{"formula": "Ga2TeSe4", "sg": "I4/m", "xc": "r²SCAN with spin–orbit coupling", "σa/τ (undoped, 900 K) [×10¹⁸ per Ω m s]": 0.00029, "ratio of c-axis electrical conductivity to relaxation time at 900 K without doping [×10¹⁸ per Ω m s]": 0.00021}
{"formula": "Be2Sn2As3P", "sg": "C2", "xc": "r²SCAN with spin–orbit coupling", "remark": "The undoped crystal's own electrons and holes change the coefficient by 10 μV/K or more up to 10¹⁸ per cm³ at 900 K, and the second set's often at heavier doping and lower temperature too. Those values hang on the gap, and on giving electrons and holes the same relaxation time. r2SCAN usually makes a gap too narrow. HSE06 gives these bands a gap of 1.26 eV", "intrinsic σ/τ along the most conductive axis at 600 K [×10¹⁸ per Ω m s]": 0.00090, "intrinsic σ/τ along the most conductive axis at 900 K [×10¹⁸ per Ω m s]": 0.034, "σ/τ (no doping, second principal direction, T = 600 K) [×10¹⁸ per Ω m s]": 0.00084, "σ/τ (no doping, second principal direction, T = 900 K) [×10¹⁸ per Ω m s]": 0.032, "smallest principal value of intrinsic σ/τ at 600 K [×10¹⁸ per Ω m s]": 0.00034, "smallest principal value of intrinsic σ/τ at 900 K [×10¹⁸ per Ω m s]": 0.014}
{"formula": "monoclinic BiSe₂", "sg": "C2/m", "xc": "r²SCAN with spin–orbit coupling", "remark": "The undoped crystal's own electrons and holes change the coefficient by 10 μV/K or more up to 10¹⁸ per cm³ at 600 K and up to 10¹⁹ at 900 K, and the second set's often at heavier doping and lower temperature too. Those values hang on the gap, and on giving electrons and holes the same relaxation time. r2SCAN usually makes a gap too narrow. HSE06 gives these bands a gap of 0.99 eV", "relaxation-time-normalized electrical conductivity of the undoped crystal at 600 K [×10¹⁸ per Ω m s]": 0.0061, "relaxation-time-normalized electrical conductivity of the undoped crystal at 900 K [×10¹⁸ per Ω m s]": 0.13}
{"formula": "delafossite AgInO2", "sg": "R-3m", "xc": "HSE06 with spin–orbit coupling", "σa/τ (undoped, 900 K) [×10¹⁸ per Ω m s]": 0.00068, "ratio of c-axis electrical conductivity to relaxation time at 900 K without doping [×10¹⁸ per Ω m s]": 0.00081}